Calculations on aluminum at the hafnium position (Al_Hf) in HfO₄Zr (Pc, #7) (polar orthorhombic phase, Hf and Zr in alternate (001) planes, charge -1) with r²SCAN (remark: such values missed their lab check, which had only other elements) yield a Zr 3d binding energy shift relative to defect-free bulk in the initial-state approximation (single atom 3.2 Å from the defect centre) of -0.20 eV, a ΔEB(Zr 3d) relative to the perfect crystal (initial state, mean of 2 atoms 3.4 Å from the defect centre) of -0.15 eV, a Zr 3d binding energy shift relative to defect-free bulk in the initial-state approximation (single atom 3.5 Å from the defect centre) of -0.19 eV and a Zr 3d binding energy shift relative to defect-free bulk in the initial-state approximation (single atom 4.1 Å from the defect centre) of -0.35 eV.